Calculated properties

Task: estimate the r²SCAN+D4 result for Al2SiS2 (#166).
Answer: K_0 35 GPa

Q: What does HSE06 give for Nd28C2O41 (#2) (remark: 4f levels left out)?
A: The theoretical band gap is 4.5 eV.